DFT results

CaPdCuGa2 (space group I-4m2); vdW-DF-C09 (remark: doubtful: it includes the strain energy of another functional's geometry); enthalpy of formation -0.49 eV atom⁻¹